DFT results

crystal; system; method; WF [eV]
In (indium); film, in (001) orientation,, ca. 7 Å thick; DFT-r2SCAN; 4.23